* BiSnO2F [P21/m]: r2SCAN atomic volume 17.0 Å³ per atom
* AgScO<sub>2</sub> (silver scandium oxide) [P6<sub>3</sub>/mmc]: r2SCAN atomic volume 13.8 Å³ per atom
* intermetallic HfZr<sub>2</sub>Zn<sub>2</sub> [P4/mbm]: r2SCAN atomic volume 19.5 Å³ per atom
* KCu<sub>2</sub>TiCl<sub>8</sub> (potassium copper titanium chloride) [P-1]: r²SCAN+U+rVV10 atomic volume 24.5 Å³ per atom
* intermetallic La<sub>2</sub>RhPdAu [P2<sub>1</sub>/m]: r2SCAN atomic volume 24.6 Å³ per atom
* Ba2Mg5Zn12 [R-3m]: r2SCAN atomic volume 19.8 Å³ per atom
* intermetallic Y<sub>2</sub>Pd<sub>5</sub>Au [Pbam]: r2SCAN atomic volume 17.4 Å³ per atom
* Cs<sub>2</sub>NaRuOF<sub>5</sub> [I4mm]: r2SCAN atomic volume 16.8 Å³ per atom